First-principles data

Within r2SCAN+D3(BJ), a two-dimensional structure of 1T-platinum diselenide (P-3m1) (thickness 1 layer) is found to have an ionization potential of 5.93 eV.

Mo$_\text{Ta}$ (site 2 of 2) in monoclinic zirconium tantalum carbide ZrTa$_{4}$C$_{5}$ (C2/m) (substituted fraction x = 1/12) was studied in PBE, where its mean density of states in a window of roughly ±0.4 eV centred on E$_{F}$ equals 0.284 states/eV per atom.